Computed values

r²SCAN+rVV10 gives the etch step (*Si)2(*SiH)Ge(OH) + H2O(g) → (*Si)(*SiH)Ge(OH)2 + *SiH (H2O breaking the Ge-Si back bond) on H/Si<sub>0.5</sub>Ge<sub>0.5</sub>(100)-(2×1) at a coverage of one H on each dimer atom (central Ge with r(Ge–O) = 1.81 Å and r(Ge–Si) = 2.40, 2.42, 2.46 Å before reaction, scissile bond 2.42 Å, A<sub>cell</sub> = 1.22 nm²) (remark: this method missed its lab check on barriers; one random arrangement of the alloy) an activation barrier relative to the adsorbed reactants of 1.77 eV, a transition-state energy relative to the separated reactants of 1.26 eV and a backward activation energy E<sub>a</sub>,b of 1.00 eV.

RPBE//r²SCAN+rVV10 predicts that the reaction aniline → NHPh* + H* (by N-H scission, with the H going to the surface's O) on Ru(0001) with a (2×2) overlayer of 0.25 ML O in hcp hollow sites (simulation cell cross-section 1.01 nm²) (remark: r2SCAN+rVV10 missed its lab check on barriers; the saddle may be that of another motion) has an activation energy from the adsorbed state of 1.14 eV and a transition-state energy relative to the separated reactants of 0.84 eV.

HSE06-D3(BJ)//r²SCAN+rVV10 gives the reaction Si2Cl6(g) → Si2Cl5* + Cl* (dissociative adsorption; the two halves go to the two atoms of one dimer) at whichever two nearby dimer atoms give the lowest path (bare Si and bare Si) on bare silicon (001) wafer surface, 2×1 reconstructed (periodic surface cell, 2.36 nm²) (remark: r2SCAN+rVV10 missed its lab check on barriers; a lower path may exist) an activation barrier relative to the adsorbed state of 0.50 eV, a transition-state energy relative to the separated reactants of -0.45 eV, a ΔE‡_rev of 2.46 eV and an overall energy barrier (largest rise from any state to a later one) of 0.50 eV.

r²SCAN+rVV10 predicts that the reaction Hf(NEtMe)4 → Hf(NEtMe)3* + NEtMe* (Hf(NEtMe)4 = tetrakis(ethylmethylamido)hafnium) on clean copper (100) surface (simulation cell cross-section 1.01 nm²) (remark: this method missed its lab check on barriers; crowded by its periodic images) has an activation energy from the adsorbed state of 0.43 eV and a transition-state energy relative to the separated reactants of -1.78 eV.

rev-vdW-DF2//r²SCAN+rVV10 gives the reaction O-H* + Hf(NEtMe)4 → O-Hf(NEtMe)3* + HNEtMe (Hf(NEtMe)4 = tetrakis(ethylmethylamido)hafnium) at a full inhibitor layer of acetic acid (bound by AcOH + OH* → C2H3O2* + H2O; 6.7 per nm²), less one molecule per cell, on OH-terminated amorphous HfO<sub>2</sub> (6.7 OH nm⁻²) (simulation cell cross-section 1.19 nm²) (remark: not checked against measurements; a surface atom is drawn up, over an unknown barrier; crowded by its periodic images; from a constrained structure, not a true saddle; one patch of a glass that a learned potential made; the true top may be higher) an activation energy from the adsorbed state of 0.93 eV.

RPBE//r²SCAN+rVV10 gives the etch step (*N)2(*NH)Si(OCH3) + H2O(g) → (*N)2Si(OCH3)(OH)···*NH2 (H2O adding across the Si-N back bond (to *NH)) on β-Si3N4(0001) with 6.0 NH2 and 6.0 NH per nm² (1.50 nm² cell) (remark: r2SCAN+rVV10 missed its lab check on barriers) an activation barrier relative to the adsorbed reactants of 2.26 eV, a transition-state energy relative to the separated reactants of 2.14 eV and a backward activation energy E<sub>a</sub>,b of 0.58 eV.

optB88-vdW//r²SCAN+rVV10 predicts that the reaction O-H* + Ru(tmm)(CO)3 → O-Ru(CO)3(tmm·H)* (Ru(tmm)(CO)3 = tricarbonyl(trimethylenemethane)ruthenium) on NH<sub>2</sub>/OH/NH-terminated amorphous Si<sub>2</sub>N<sub>2</sub>O (1.7, 3.4 and 3.4 groups/nm², respectively) (simulation cell cross-section 1.18 nm²) (remark: r2SCAN+rVV10 missed its lab check on barriers; its edge-sharing tetrahedra may be unusually reactive; one patch of a glass that a learned potential made; the slab has a lower form) has an activation energy from the adsorbed state of 0.98 eV and a transition-state energy relative to the separated reactants of 0.11 eV.

RPBE//r²SCAN+rVV10 predicts that the etch step *TiCl + *Cl → TiCl2(g) (the Ti is an adatom, and takes Cl from the terrace) on Ti(0001) with 5.1×10¹⁴ Cl/cm² on its terrace (1.19 nm^2 surface supercell) (remark: not checked against measurements; its electronic state is in doubt; r2SCAN+rVV10's magnetism here may be an artefact; the saddle may be that of another motion) has an activation energy of 0.17 eV and an E<sub>TS</sub> − E<sub>products</sub>(ads) of 0.34 eV.

RPBE//r²SCAN+rVV10 predicts that the ligand transfer O* + NbF5 → O-NbF4* + F*, which hands F to a top Zn atom (originally bonded to 3 O) on bare wurtzite ZnO(10-10) (1.34 nm² cell) (remark: not checked against measurements; a higher saddle may lie on the way) has an activation barrier relative to the adsorbed state of 0.43 eV, a transition-state energy relative to the separated reactants of -0.65 eV and an activation barrier in the reverse direction of 0.30 eV.

HSE06-D3(BJ)//r²SCAN+rVV10 predicts that the reaction PH3 → PH2* + H* on Ge(100)-p(2×2) (bare surface, buckled dimers) (simulation cell cross-section 1.28 nm²) (remark: r2SCAN+rVV10 missed its lab check on barriers; a lower path may exist) has an activation energy from the adsorbed state of 0.73 eV and a transition-state energy relative to the separated reactants of -0.40 eV.

HSE06-D3(BJ)//r²SCAN+rVV10 gives the reaction O-Hf(NEtMe)2(OH)* + H2O → O-Hf(NEtMe)(OH)2* + HNEtMe (co-reactant's ligand exchange; following O-H* + Hf(NEtMe)4 → O-Hf(NEtMe)3* + HNEtMe and then O-Hf(NEtMe)3* + H2O → O-Hf(NEtMe)2(OH)* + HNEtMe; the grafted Hf is bonded to one O and one OH of the surface) on α-cristobalite SiO2(101) with 4.9 single silanols per nm² (1.63 nm² cell) (remark: r2SCAN+rVV10 missed its lab check on barriers; a lower path may exist) an activation barrier relative to the adsorbed state of 0.62 eV, a transition-state energy relative to the separated reactants of -0.20 eV, a barrier for the back reaction of the adsorbed products of 0.78 eV and an effective energy barrier including the desorption step (largest climb from any state to any later state) of 0.68 eV.

RPBE//r²SCAN+rVV10 predicts that the reaction SiH3* → SiH2* + H* (decomposition of an adsorbed fragment; the group's H moves to a surface Si atom that is three or more bonds from its site, and its Si atom bonds to a surface Si atom that is bonded to its site) at the two atoms of one dimer (Si-SiH3 and Si-H) on otherwise clean Si(001)-2×1 with one C atom occupying the closest equivalent top site that is not bonded to the site (periodic surface cell, 2.36 nm²) (remark: r2SCAN+rVV10 missed its lab check on barriers; a bare dimer is flat rather than buckled in some state; a lower path may exist; a spin crossing wasn't calculated; a structure isn't fully relaxed; its electronic state is in doubt) has an activation energy of 1.17 eV.